DFT results

| compound | space group | system | functional | remark | result |
|---|---|---|---|---|---|
| MgO | Fm-3m | Os on Mg's site, charge -1, spin 1/2, about D4h symmetry, nucleus: Mg with 6 O at 2.07 to 2.16 Å, 2.94 Å from the atom with the most spin, mean of 8 alike | DD-PBE0 on HSE06 geometries | - | quadrupole coupling eQVzz/h of ²⁵Mg 2.64 MHz; net spin on the atom (in its Voronoi cell) 0.001 electrons |
| amorphous In-Ga mixed oxide with a molar In-to-Ga ratio of 2:1 | - | O atom (bonded to 1 In and 2 Ga; 3.38 Å from the defect) at an O vacancy (charge +2; the missing O was bonded to 3 In and 1 Ga; nearest metals Ga at 1.8 Å, In at 2.1 Å, In at 2.1 Å, In at 2.6 Å and Ga at 3.8 Å) | HSE06 on r2SCAN geometries | such values missed their lab check; a learned potential made the glass; includes a lasting rearrangement of the glass | quadrupole coupling C_Q of ¹⁷O 5.46 MHz |
| Br transfer from adsorbed SiBr3N(CH3)2 to the Mo/Si-terminated tetragonal MoSi2(110) surface to give SiBr2N(CH3)2* and Br* | - | - | harmonic transition-state theory on RPBE//rev-vdW-DF2 | further bonds break past the saddle | log10 of the backward rate constant in s⁻¹ (300 °C, per site at unit coverages) 3.6; log10 of the reaction probability per collision from the gas (300 °C) -5.4 |
| bare TiN(100) surface | - | surface Ti atom (bonded to 5 N, and to N of the adsorbate; 0.1 Å below the adsorbate-free surface's top heavy atom; one of 2 alike) beside the adsorbed product of the step SiH2(NEt2)2 → SiH2(NEt2)* + NEt2*, surface coverage 0.86 nm⁻² | r2SCAN+rVV10 | the program warned about the relaxation's electronic state; the product may have lower forms | shortest bond length Ti-N 2.00 Å; longest bond length Ti-N 2.27 Å; bond length Ti-N (to the adsorbate) 2.53 Å |
| solid La2(OtBu)2(C5H5)4 | - | molecular crystal, space group P21/c, Z = 2 in the primitive cell, hypothetical structure based on the Er analogue | rev-vdW-DF2 | - | density 1.697 g/cm³; lattice constant along the unique axis 15.985 Å; lowest optical phonon wavenumber at Γ 12 cm-1 |
| a-HfAl2O5 | - | reaction Hf-O + HBr → Hf-Br + H-O of one molecule with one Hf-O bond, one typical site with d(Hf–O) = 2.07 Å, CN(attacked Hf) = 7 O, CN(leaving O) = 1 Al + 2 Hf, angles at O = 109° and 114° to this bond | r2SCAN+rVV10 | a learned potential made the glass; other bonds change too; the molecule splits at another bond first; the attacked bond doesn't fully break | zero-point correction to the reaction energy (from the free gas and the empty glass) 0.16 eV |
| substitutional Mo at the Co site 1.9 Å below the Co/Si-terminated CoSi2(110) surface | - | structural relaxation displaces molybdenum from the site | RPBE on rescaled rev-vdW-DF2 geometries | the same calculation in rev-vdW-DF2 missed its lab check on pure metals; metastable, as the impurity lies lower away from the site | substitution energy (Mo taken from solid Mo, Co returned to ferromagnetic solid Co) 1.71 eV |
| zinc-blende GaAs | F-43m | Cr on Ga's site, charge -1, spin 2, about Cs symmetry, nucleus: Ga with 4 As at 2.43 to 2.47 Å, 3.99 Å from the atom with the most spin, mean of 2 alike | r2SCAN on HSE06 geometries | the isotropic part lacks core polarization; in a test radical the isotropic part was over 25% off the all-electron value | isotropic ⁶⁹Ga hyperfine coupling a 40.6 MHz; axial ⁶⁹Ga hyperfine coupling b (A∥ = a + 2b) 0.72 MHz |
| amorphous Ga2O3 | - | Ga atom (bonded to 4 O; 3.27 Å from the defect) at an O vacancy (charge 0; the missing O was bonded to 3 Ga; nearest metals Ga at 1.6 Å, Ga at 1.8 Å, Ga at 2.1 Å, Ga at 3.1 Å and Ga at 3.3 Å) | HSE06 on r2SCAN geometries | such values missed their lab check; a learned potential made the glass | quadrupole coupling C_Q of ⁷¹Ga 18.6 MHz |
| (101)-oriented alpha-cristobalite SiO2 with 4.9 Q3 Si-OH surface sites per nm² | - | band of the bend of OH bonded to Hf and Si (one mode per cell) at the reacting site before the step O-HfCl3* + H → O-HfCl2* + HCl (earlier: HfCl4 binds at O-H and loses Cl as HCl), in-plane cell area of 1.6 nm² | PBEsol | not checked against measurements | infrared intensity (per cell, field normal to the surface) 100 km/mol |
| interstitial H in amorphous In-Si oxide (In:Si = 14:1) | - | 152-atom sample no. 5 | r2SCAN | a learned potential made the glass; not checked against measurements; the RPA puts such levels lower in energy | transition level below conduction band (+1/-1, between each charge's most stable site, counting only the hydride at -1) -1.60 eV |
| the reaction IrO(acac)* → Ir(acac)* + O* on Ir(100) | - | acac: acetylacetonate | RPBE//rev-vdW-DF2 | this method puts whole depositions too far uphill | reaction energy (each species adsorbed separately) -0.25 eV |
| Hf0.25Zr0.75O2:Mg (Pca2₁, 6.25% cation-site substitution, 3.12% of O sites vacant for charge balance) | - | fully relaxed, one Zr23Hf7Mg2O62 SQS, uniform switching through the tetragonal P4_2/nmc structure | HSE06 on r2SCAN+rVV10 geometries | - | computed band gap (at the transition state) 5.49 eV |
| Si-O acid hydrolysis step in wet etching of Ti silicate with aqueous H3O⁺ (cluster model Si(OH)3-OTi(OH)3) | - | plus 3 explicit H2O, etchant conc. 1 M, proceeding associatively | LC-ωPBE-D3(BJ)/SMD//B3LYP-D4 | this method missed its lab check; includes the metal's uptake of water; the metal may hold too few waters; forms with a further bridge, which can be much lower, were left out | Gibbs energy of the reactant complex relative to the separated reactants (25 °C) -3.3 kJ/mol; Gibbs energy of the first transition state relative to the separated reactants (Si-O forms and H transfer, 25 °C) 47.1 kJ/mol; Gibbs energy of the intermediate relative to the separated reactants (adduct, 25 °C) 40.2 kJ/mol; Gibbs energy of the second transition state relative to the separated reactants (Si-O breaks, 25 °C) 48.0 kJ/mol; Gibbs energy of the product complex relative to the separated reactants (25 °C) 17.4 kJ/mol |
| freestanding graphene | - | one impact of a neutral 5 eV Cl atom, 0 K slab, normal-incidence trajectory whose line lies 1.10 Å and 1.11 Å from two C atoms at the top | r2SCAN molecular dynamics | not checked against measurements; an atom too slow to escape was removed all the same; one trajectory, not a mean | number of the slab's bonds left broken 0.00 |
| AlN | - | iron dopant on an aluminum site, charge 0, spin 5/2, about C3v symmetry, nucleus: N with 3 Al at 1.88 Å and 1 Fe at 1.97 Å, 1.97 Å from the atom with the most spin | HSE06 | - | isotropic ¹⁴N hyperfine coupling a 4.12 MHz; axial ¹⁴N hyperfine coupling b (A∥ = a + 2b) 0.92 MHz; quadrupole coupling eQVzz/h of ¹⁴N 0.28 MHz; field-gradient asymmetry η 0.00; net spin on the atom (in its Voronoi cell) 0.170 electrons; net s spin on the atom (in its PAW sphere) 0.008 electrons |
| the aqueous oxidation of the Si-Ge bond of SiH2(GeH3)-GeH3 (a cluster model of SiGe) by H2O2 | - | 2 further explicit waters, etchant at 1 mol/L, multistep oxidation | LC-ωPBE-D3(BJ)/SMD//B3LYP-D4 | this method missed its lab check; the change with temperature is unreliable; ωB97M-V's barriers for Ge and SiGe are far above those from measured etch rates | log10 of the Eyring rate per bond in s⁻¹ (80 °C, 1 mol/L of etchant) -10.6 |
| Hf_Ti-doped cubic SrTiO3 (Pm-3m) at 3.7% Ti-site occupancy (6.2×10^20 cm^-3) | - | periodic array of neutral dopants, at the undoped r2SCAN lattice, site symmetry m-3m | r2SCAN | not checked against measurements; forms that distort the whole host were lower | mean nearest-neighbor distance of Hf 2.021 Å; displacement of Hf from the lattice site 0.00 Å; mean nearest-neighbor distance of the replaced atom in the undoped host 1.953 Å |
| surface reaction CHCCHCC(ads) → CCCHCC(ads) + H(ads) on Al/Co-terminated CoAl(110) initially covered with 4.4 O adatoms per nm² | - | in-plane cell area 0.91 nm² | harmonic transition-state theory on r2SCAN+rVV10//rev-vdW-DF2 | the same calculation in rev-vdW-DF2 missed its lab check on clean surfaces' barriers; the layer rearranges into a lower form than its reference; the energy of spin polarization is rev-vdW-DF2's; counts from the reactant's rearranged layer; the slab's lower magnetic state isn't used | log10 of the backward rate constant in s⁻¹ (300 °C, per site at unit coverages) 3.7 |
| bare GaN(10-10) surface | - | N atom (bonded to 2 C and Si, and to Ga of the surface) of intact adsorbed SiH3(NiPr2), surface coverage 1.01 nm⁻² | r2SCAN ΔSCF on r2SCAN+rVV10 geometries | its lab check passed, but had no case like this; at best metastable, as a reacted form is lower | core-level N 1s binding energy (from the vacuum level of the adsorbate-free surface, calibrated to one measured line) 404.56 eV; core-level N 1s binding-energy shift (relative to the substrate's own line) 2.77 eV; initial-state part of the N 1s shift (relative to the substrate's own line) 2.01 eV; final-state (screening) part of the N 1s shift (relative to the substrate's own line) 0.76 eV |
| single Ti atom adsorbed on the Cu(100) surface at a biaxial tensile strain of 1.5% | - | - | r2SCAN+rVV10 | - | energy change on exchange with a surface atom -0.543 eV |
| reaction MoH2(EtCp)2* → MoH2(EtCp)* + (EtCp)* on Mo(110) precovered with 9.1 H per nm² | - | in-plane cell area 1.75 nm² | RPBE//rev-vdW-DF2 | only an estimate, as no saddle converged | energy of the transition state relative to the gas-phase reactant -1.25 eV; energy of the transition state less that on the clean surface, both relative to the gas 0.51 eV |
| Ni(CH3C(O)CHC(CH2)O)(acac) adsorbed on Al-terminated Ni2Al3(10-11) | - | acac: acetylacetonate | r2SCAN+rVV10//rev-vdW-DF2 | the same calculation in rev-vdW-DF2 missed its lab check | formation energy (against Ni(s), CH4(g), H2O(g) and H2(g)) 7.00 eV |
| 4H-SiC | P63mc | Os on Si's site, 4H polytype, charge +1, spin 1/2, on the quasi-cubic site of Si, about Cs symmetry, nucleus: Os with 4 C at 1.95 to 1.98 Å, part of the defect and with the most spin | PBEsol on HSE06 geometries | transition-metal guests' couplings missed their lab check; much of the isotropic part may be the PAW potential's error; the PAW potential made test molecules' isotropic parts too large; the orbital term is left out, and may be large; the isotropic part lacks core polarization | isotropic ¹⁸⁹Os hyperfine coupling a -110 MHz |